Simulation summary

We ran DFT (LDA) on MgHgSeTe in P3m1, No. 156 (remark: doubtful: it includes the strain energy of another functional's geometry) and found that its ΔE_f is -0.54 eV/atom.

We ran rev-vdW-DF2 on La2ScAlO6 in P4/mmm, No. 123 and found that its directionally averaged hole effective mass (harmonic mean) is 0.758 m0.

We ran DFT-HSE06 on TiSiC2 in P63mc, No. 186 ((0001) in-plane biaxial strain of +2%) and found that its calculated lowest direct bandgap is 1.898 eV.

We ran PET-OMat-S (machine-learned potential) on lead ferrotantalate in Pmm2, No. 25 (remark: not the ground state) and found that its lowest Γ-point phonon frequency excluding acoustic modes (imaginary reported as negative) is -31.44 1/cm.

We ran PET-MAD-S 1.6+D3(BJ) (machine-learned potential) on Sc2GaAl2N5 in R-3m, No. 166 and found that its atomic volume is 9.5 Å^3/atom.

When BaHg2Si2Se7 in Pc is calculated with DFT-PBEsol, the atomic volume is 29.0 Å^3/atom.

We ran WC on HgBe2SeTe2 in I-4m2, No. 119 (remark: doubtful) and found that its c44 is 36.45 GPa, its Voigt-Reuss-Hill Poisson ratio ν_VRH is 0.318, its polycrystalline longitudinal elastic wave velocity v_l is 4.006 km/s, its speed of sound (shear waves, polycrystal) is 2.070 km/s and its Debye characteristic temperature from elastic data is 240.4 K.

We ran DFT-PBE on InGa4As5 in I-4 and found that its directionally averaged hole effective mass (harmonic mean) is 0.057 m0.

We ran DFT-r2SCAN on Mg2CdZn2O5 in R3m, No. 160 (uniaxial strain ε = -3% along [0001]) and found that its calculated lowest direct bandgap is 1.095 eV.

When InGaAs2 in P3m1 is calculated with PET-OMAD-S (machine-learned potential), the ΔE_f is -0.22 eV/atom.

When bismuth antimonide in F-43m, No. 216 is calculated with TPSS, the calculated band-gap energy is 0.00 eV.

When PrRu3B2 in P6/mmm, No. 191 (-3% (0001) biaxial strain, out-of-plane dimension fixed) is calculated with SevenNet-0 (machine-learned potential), the strain energy is 39.90 meV atom⁻¹ and the mean in-plane stress σ_∥ (positive = tensile) is -16.84 GPa.

We ran HSE06@PBE on MgGeSi2O7 in C2 and found that its calculated band-gap energy is 5.58 eV.

We ran DFT-PBE on Ni3Sn2Sb2 in Cm, No. 8 ((001) in-plane biaxial strain of -0.8%) and found that its calculated band-gap energy is 0.00 eV.

We ran Tersoff (force field) on ordered Ge0.375Si0.625 in Amm2, No. 38 and found that its lowest Γ-point phonon frequency excluding acoustic modes (imaginary reported as negative) is 124.0 1/cm.

When Pb2TiSnO6 in P4/mmm, No. 123 (at 10 GPa) is calculated with DFT-PBEsol, the dilatation ΔV/V is -4.954 %.

When beta-Si3N4 in P63/m (+0.75% shear strain between [11-20] and [1-100]) is calculated with GFN1-xTB (tight binding), the directionally averaged hole effective mass (harmonic mean) is 1.702 m0, the strain energy is 0.160 meV atom⁻¹ and the σ_shear is 0.604 GPa.

We ran DFT-PBEsol on Mg2CdZnO4 in P4/mmm, No. 123 ((001) in-plane biaxial strain of +3%) and found that its strain along the (001) plane normal is -2.458 %.

We ran PBE+U on InMnZrF7 in Cmcm, No. 63 and found that its ΔE_f is -3.35 eV/atom.

We ran PET-MAD-S 1.6 (machine-learned potential) on cubic perovskite CsHgF3 and found that its polycrystalline longitudinal elastic wave velocity v_l is 3.480 km/s, its speed of sound (shear waves, polycrystal) is 1.627 km/s and its Debye characteristic temperature from elastic data is 203.3 K.

When a sheet of CdF2 is calculated with PET-MAD-S 1.6 (machine-learned potential), the lowest Γ-point phonon frequency excluding acoustic modes (imaginary reported as negative) is 239.7 1/cm.

When RbAgF3 in Pm-3m (started as I4/mcm) is calculated with DFT-r2SCAN, the ΔE relative to Pm-3m is -1.38 meV atom⁻¹, the Voigt-Reuss-Hill Poisson ratio ν_VRH is 0.363, the polycrystalline longitudinal elastic wave velocity v_l is 4.373 km/s, the speed of sound (shear waves, polycrystal) is 2.029 km/s and the Debye characteristic temperature from elastic data is 267.5 K.

We ran SevenNet-0 (machine-learned potential) on BaAg2Se2 in I4/mmm, No. 139 ((001) in-plane biaxial strain of -1%) and found that its atomic volume is 25.2 Å^3/atom.

When PbSnO2 in P4mm, No. 99 (uniaxial strain ε = +1.5% along [110]) is calculated with DFT-r2SCAN, the average electron effective mass is 0.29 m0.